| Compound | Space group | Case | Theory | DOS within ~0.4 eV of EF [states/eV per atom] |
|---|---|---|---|---|
| Al3Ga3NAs5 | Pm, monoclinic | neutral V(As) defect (site 4 of 5), 24-atom host supercell | optB88-vdW | 0.111 |